1. Nb₃C₂N [P6₃22, No. 182]: PET-OMAD-S (machine-learned potential) shear modulus (VRH average) 151.8 GPa, polycrystalline Young's modulus (Hill) 388.1 GPa, highest Gamma-point phonon wavenumber of the calculated cell 726.8 cm⁻¹, ΔH_mix relative to NbN (P63/mmc) and NbC (P63/mmc) -26.02 meV/atom